[SevenNet-0 (machine-learned potential)] Ca₂Au₂AsSb (space group P3m1): elastic stiffness c44 = 14.74 GPa, Voigt-Reuss-Hill Poisson ratio ν_VRH = 0.368, aggregate compressional wave velocity V_P = 2.902 km s⁻¹, transverse elastic wave velocity in the polycrystal = 1.326 km s⁻¹, θ_D from the mean sound velocity = 153.3 K
[DD-r2SCANH] Ga₈TeSe₃S₄ (space group Pm): theoretical largest spacing between adjacent energy levels near the Fermi level = 2.287 eV, theoretical electronic gap between occupied and empty levels = 2.287 eV
[HSE] ZnGa₂SiAs₄ (space group I4̄2m), germanium-for-gallium substitution (GeGa), 1/10 substitution: theoretical largest spacing between adjacent energy levels near the Fermi level = 1.324 eV, theoretical electronic gap between occupied and empty levels = 0.000 eV
[PET-MAD-S 1.6 (machine-learned potential)] Y₂BiO₂ (space group I4/mmm), hafnium-for-bismuth substitution (HfBi), 1/5 substitution: substitution energy = 2.78 eV
[GGA-PBEsol] In₄Au₃SnBi (space group P3m1), zinc-for-indium substitution (ZnIn) (site 4 of 4), 1/16 substitution: substitution energy = 0.29 eV
[BEEF-vdW] (0 0 1) CaMgTaN₃ surface (space group P2₁/m), 7.7 Å thick film: electron affinity χ = 3.67 eV
[optB88-vdW] ordered AlAs₀.₅Sb₀.₅ (space group Pmc2₁): bulk modulus K = 57 GPa
[HSE12] Ti₇C₂N₅ (space group R3̄m): N(E) within ~0.4 eV of E_F = 0.257 states/eV per atom
[r²SCAN] La₃PS₂ (space group C2/m): N(E) within ~0.4 eV of E_F = 0.438 states/eV per atom
[r²SCAN] Ca₄Ag₂ZnGa (space group R3̄m): cell volume per atom = 24.7 A^3/atom
[HISS] cubic CaZrF6 (space group Fm-3m), (001) surface, 8.5 Å film: electron affinity χ = 1.98 eV
[GGA-PBEsol] TaWMo₂, film with its surfaces parallel to the (010) planes, about 9 Å thick, orientation given in the ordered crystal's axes, with titanium in place of the outermost molybdenum: E_vac − E_F = 4.76 eV